Simulation summary

[optB88-vdW//rev-vdW-DF2] reaction H2* → 2 H* on Al/Sc-terminated Al3Sc(111) precovered with 16.4 Al per nm², periodic surface cell of 1.16 square nanometres (remark: the same calculation in rev-vdW-DF2 missed its lab check on clean surfaces' barriers): activation energy from the adsorbed reactant = 0.89 eV, apparent activation energy relative to the gas-phase reactant = 0.82 eV
[optB88-vdW//rev-vdW-DF2] reaction TiI4* → TiI3* + I* on Al-terminated γ-TiAl(110) precovered with 8.8 H per nm², periodic surface cell of 1.37 square nanometres (remark: the same calculation in rev-vdW-DF2 missed its lab check on clean surfaces' barriers; DFT didn't follow the whole path): activation energy from the adsorbed reactant = 0.16 eV, apparent activation energy relative to the gas-phase reactant = -2.63 eV
[r2SCAN+rVV10//rev-vdW-DF2] reaction Ir(C2H4)2(Cp)* → Ir(C2H4)(Cp)* + C2H4* on Ir(211) precovered with 5.5 H per nm², periodic surface cell of 1.82 square nanometres (remark: the same calculation in rev-vdW-DF2 missed its lab check on clean surfaces' barriers; an adsorbate's ring lies on the surface, and has nearly left its metal): activation energy from the adsorbed reactant = 0.38 eV
[r2SCAN+rVV10//rev-vdW-DF2] Mo(PF3)6_ads → Mo(PF3)5_ads + PF3_ads on Mo2N(001) (β phase, Mo/N surface termination) (remark: the same calculation in rev-vdW-DF2 missed its lab check; a lower path, on which other bonds change too, may exist; only an estimate, as no saddle converged; further bonds break past the saddle): activation energy from the adsorbed reactant = 0.64 eV, apparent activation energy relative to the gas-phase reactant = -0.26 eV
[r2SCAN+rVV10//rev-vdW-DF2] SiH3CH3* → SiH2CH3* + H* on Si-terminated PtSi(011) (b < a < c) with 6.3 Cl nm⁻² preadsorbed, periodic surface cell of 1.58 square nanometres (remark: the same calculation in rev-vdW-DF2 missed its lab check on clean surfaces' barriers; the surface itself rearranges): activation energy from the adsorbed reactant = 0.51 eV, reverse activation energy relative to the separately adsorbed products = 0.70 eV, apparent activation energy relative to the gas-phase reactant = 0.28 eV
[r2SCAN+rVV10//rev-vdW-DF2] the reaction Mo((CH3)3CN)2(N(CH3)2)2* → Mo((CH3)3CN)2(CH3NCH2)(N(CH3)2)* + H* on Mo(110) precovered with 9.1 CO per nm², 1.75 nm² cell (remark: the same calculation in rev-vdW-DF2 missed its lab check on clean surfaces' barriers): activation energy from the adsorbed reactant = 0.54 eV
[optB88-vdW//rev-vdW-DF2] reaction Ru(CH2CHCHCH2)(PhEt)* → Ru(CH2CHCHCH)(PhEt)* + H* on Ru(0001) precovered with 7.5 H per nm², 1.59 nm² cell, PhEt: ethylbenzene (remark: the same calculation in rev-vdW-DF2 missed its lab check on clean surfaces' barriers; a bond is so stretched that an adsorbate may be little more than its pieces; the barrier may be far too high, as the path may not begin at the reactant's lowest pose): activation energy from the adsorbed reactant = 0.84 eV
[optB88-vdW//rev-vdW-DF2] the reaction HCl* → Cl* + H* on Si-terminated tetragonal WSi2(112) precovered with 7.2 N per nm², 1.24 nm² cell (remark: the same calculation in rev-vdW-DF2 missed its lab check on clean surfaces' barriers; the surface itself rearranges; an adsorbed state may be short-lived; the saddle has no imaginary mode on a rigid slab): activation energy from the adsorbed reactant = 0.10 eV
[optB88-vdW//rev-vdW-DF2] ligand dissociation step AlH2(acac)(ad) → AlH2(ad) + acac(ad) on the Al/Ru-terminated (110) face of RuAl, acac: acetylacetonate (remark: the same calculation in rev-vdW-DF2 missed its lab check; only an estimate, as no saddle converged): activation energy from the adsorbed reactant = 2.45 eV, apparent activation energy relative to the gas-phase reactant = -1.20 eV
[r2SCAN+rVV10//rev-vdW-DF2] the reaction cyclo[CH(SiI3)CHCHCHCH]* → (Cp)* + SiI3* on Ni/Si-terminated NiSi(010) (axes b < a < c) (remark: the same calculation in rev-vdW-DF2 missed its lab check): activation energy from the adsorbed reactant = 1.22 eV, apparent activation energy relative to the gas-phase reactant = -1.76 eV
[r2SCAN+rVV10//rev-vdW-DF2] surface reaction COH_ads → CO_ads + H_ads on single-crystal Rh(100) (remark: the same calculation in rev-vdW-DF2 missed its lab check): activation energy from the adsorbed reactant = 1.03 eV
[optB88-vdW//rev-vdW-DF2] reaction AlH(iPr-amd)* → AlH* + iPr-amd* on Al/Cu-terminated η2-CuAl(001) (axes b < c < a), iPr-amd: N,N'-diisopropylacetamidinate (remark: the same calculation in rev-vdW-DF2 missed its lab check; the barrier may be far too high, as the path may not begin at the reactant's lowest pose): activation energy from the adsorbed reactant = 1.01 eV